formula	case	theory	distance from the Mn atom to its nearest neighbour, As (charge +1) [Å]
luzonite-type Ga0.75Al0.25As	Mn interstitial, chemically ordered alloy	HSE06	2.44